the gas-phase ligand exchange WH2(O)F2 + BH3 → WH3(O)F + BH2F by ωB97X-D3(BJ) -> W–F bond distance (reacting bond, first reactant) 1.87 Å, W–F Mayer bond order in the first reactant (reacting bond) 0.96, Hirshfeld atomic charge on tungsten in reactant 1 0.80 e, separation between the B and H atoms of the second reactant's reacting bond 1.20 Å, Mayer's bond order for the reacting boron-hydrogen bond in the second-listed reactant 0.98, net atomic charge of B in the second reactant from Hirshfeld analysis 0.18 e
zinc-blende GeSi, rhenium on the silicon site, an ordered alloy, charge +1, spin 1, about Td symmetry, nucleus: Re with 4 Ge at 2.46 Å, part of the defect and with the most spin by PBEsol on HSE06 geometries (remark: transition-metal guests' couplings missed their lab check; another electronic state than HSE06's; not a gapped ground state in this method; the orbital term is left out, and may be large) -> anisotropic ¹⁸⁷Re hyperfine constant b (A∥ = a + 2b) 0.00 MHz
Ge–Se bond cleavage in GeH2(OH)-SeGeH3 (a cluster model of GeSe) by H3PO4 in aqueous solution, 1 M etchant, +3 explicit H2O, direct reaction, no adduct formed by r2SCAN-D4/SMD//B3LYP-D4 (remark: this method missed its lab check) -> reactant-complex free energy at 25 °C, referenced to the free reactants 9.6 kJ/mol, Gibbs free energy change from the separated reactants to the product complex at 25 °C 39.8 kJ/mol
NO adsorbed on the Ir(111) surface with 1.9 preadsorbed Cp ligands per nm², surface cell area 1.61 nm² by rev-vdW-DF2 (remark: the layer has a lower arrangement that the search missed) -> nearest surface Ir distance from adsorbate N 2.06 Å, N–O bond length in the adsorbate 1.23 Å
(001)Si/Si4O5N2 structure, Si atom (bonded to 1 N at 1.80 Å and 3 Si at 2.29 to 2.45 Å; 1.0 Å from the defect's centre; 1.3 Å into the amorphous Si4O5N2 from the interface) at an N vacancy (charge -1; 1.6 Å into the amorphous Si4O5N2 from the interface) in a stack by hybrid DFT (HSE06) (remark: one small model of the interface) -> q_IAO(Si) in the ground state 0.27 e
initially bare Pd(100), after adsorbing 3.3 Cl per nm², 1.21 nm² cell by rev-vdW-DF2//r2SCAN+rVV10 (remark: its electronic state is in doubt; r2SCAN+rVV10 missed its lab check on level shifts; r2SCAN+rVV10's magnetism here may be an artefact) -> WF 5.42 eV, Φ(modified) − Φ(unmodified) 0.03 eV
atomic N adsorbed on fluorinated wurtzite ZnO(0001), with 5.6 bridging F per nm², adsorbate loading of 0.92 per nm² by rev-vdW-DF2//r2SCAN+rVV10 (remark: not checked against measurements; the slab has an unscreened polarization field; a bond of the surface opens) -> adsorbate binding energy Eb (more negative = stronger binding) -2.00 eV, adsorption energy per half N2 molecule consumed, free N2 as reference 3.16 eV
VC (vanadium(IV) carbide) in Fm-3m, fluorine diffusing interstitially, at rest: F in a C site, C expelled, highest 3D-diffusion saddle, F with 2 V neighbours, host C off lattice sites by DFT (r2SCAN) (remark: run without spin, though r2SCAN would give the crystal moments; rough, from a coarse k-mesh) -> relaxation volume 21.6 Å³
the aqueous cleavage of the Si-O bond of Si(OH)3-OB(OH)2 (a cluster model of borosilicate glass) by water (helped by NH3), 3 further explicit waters, etchant at 1 mol/L, associative path by ωB97M-V/SMD//B3LYP-D4 (remark: this method missed its lab check) -> reactant-complex free energy at 25 °C, referenced to the free reactants 11.5 kJ/mol, G_rel of the Si–O bond-forming, H-transfer transition state TS1 (25 °C, zero at separated reactants) 45.5 kJ/mol, relative Gibbs energy of the intermediate adduct (25 °C, separated reactants taken as zero) 30.1 kJ/mol, Gibbs energy of the Si–O cleavage transition state (TS2) at 25 °C measured from the reactants at infinite separation 53.5 kJ/mol, Gibbs free energy change from the separated reactants to the product complex at 25 °C 14.5 kJ/mol
fluorinated α-phase Al2O3(0001) with 15.3 F per square nanometre, reaction Al(CH3COO)* + F* + CH3COOH(g) → Al(CH3COO)2* + HF(g) at a top Al atom (originally bonded to 3 O and 3 F), 1.37 nm² surface cell by ωB97M-V//r2SCAN+rVV10 (remark: not checked against measurements) -> ligand uptake energy (negative = exothermic) 0.61 eV
4H-carborundum in P6_3mc, titanium in an interstitial position, polytype 4H, +2 charge state, 2 unpaired electrons by DFT (PBEsol) (remark: from a small supercell, whose images affect the defect strongly; the force constants are rough) -> on-site spring constant k_min of titanium in the most compliant direction 23.8 eV/Å², intermediate principal on-site spring constant k_mid of titanium 28.2 eV/Å², on-site force constant of Ti along the stiffest direction 28.2 eV/Å²
a-In-Ga-O (cation ratio In:Ga = 1:2), In atom (with a share of the trapped electrons; neighbours O at 2.09, 2.12, 2.25 and 2.30 Å; nearest metal In at 2.82 Å; 2.74 Å from the defect) at interstitial H (charge -1; as a hydroxyl; nearest metals Ga at 2.5 Å, Ga at 2.6 Å, In at 2.7 Å, In at 3.2 Å and Ga at 3.2 Å) by LAK ΔSCF on r2SCAN geometries (remark: not checked against measurements; a learned potential made the glass; metals trap two of the electrons, and in HSE06 such forms are almost never as stable as charge +1; without the cell's charged background, about 0.2 eV higher per unit of positive charge) -> In 3d XPS binding energy shift vs. the mean over In atoms in the defect-free film -0.60 eV